Calculated properties

Q: What does r2SCAN+U give for FeDyO3 [Pnma, #62]?
A: The shear modulus is 91.9 GPa, the E-modulus is 239 GPa, the negative ratio of transverse to axial strain is 0.30, the crystallographic density D_x is 7.87 g cm⁻³, the bulk modulus of elasticity is 197 GPa and the A^U is 0.12.
In the lab, FeDyO3 (Pnma) shows a density of 7.816 g/cm³ (single crystal, X-ray density, X-ray diffraction).

Q: What does DFT (r2SCAN) give for MnCaOS [Pnma, #62]?
A: The hole effective mass along the a axis is 1.5 m_0, the m*_h,b is 8.4 m_0 and the m*_h,∥c is 20 m_0.

Task: estimate the DFT (r2SCAN) result for Cu5HfSc4 [P4/mmm, #123].
Answer: intensity reflection coefficient at 450 nm 30 %, intensity reflection coefficient at 550 nm 40 %, intensity reflection coefficient at 633 nm 47 % and intensity reflection coefficient at 650 nm 48 %

Task: estimate the r2SCAN+rVV10 result for C6H8MnO4S2 [P21212, #18].
Answer: E_form -0.57 eV/atom

Q: What does DFT (r2SCAN) give for Cr2Sc2Ba3As2O5 [I4/mmm, #139]?
A: The product of resistivity and electron mean free path along the least favourable axis is 419 ×10⁻¹⁶ Ω m².

Task: estimate the DFT (r2SCAN) result for Co8NiSi4B2 [I-42m].
Answer: saturation magnetisation μ_0M_s 0.53 T and electron spin polarisation at ε_F 19 %

Q: What does DFT (r2SCAN) give for Mo3InLiK2O12 [P21, #4]?
A: The avg. Bader charge (K) is 0.89 e, the avg. Bader charge (Li) is 0.92 e, the avg. Bader charge (In) is 2.08 e, the avg. Bader charge (Mo) is 2.73 e and the avg. Bader charge (O) is -1.08 e.

Q: What does DFT (r2SCAN) give for Ga5Co2Y4 [P2/m, #10]?
A: The elastic modulus c46 is -0.2 GPa.

Task: estimate the r2SCAN+rVV10 result for RhPt2Te6 [C2/m, #12].
Answer: mean Bader atomic volume of platinum 20.5 Å3, mean Bader atomic volume of rhodium 17.6 Å3 and mean Bader atomic volume of tellurium 30.4 Å3

Q: What does DFT (r2SCAN) give for MoGe2 [P6222]?
A: The onset of interband transitions is 0.39 eV, the α_s (opaque sample) is 44 %, the visible light transmittance of a 10 nm film is 13 %, the hyperbolic bandwidth is 0.00 eV and the avg. Im ε_inter for λ from 800 to 2500 nm is 21.

Q: What does r2SCAN+rVV10 give for Rb3La2NdS6 [C2/m]?
A: The S 3p electron count per atom (filled states) is 4.9 and the centroid of the occupied S 3p PDOS (E_VBM = 0) is -1.00 eV.

Q: What does r2SCAN+U give for FeCsP2O7 [P21/c, #14]?
A: The magnetic moment is 0.00 μ_B/atom.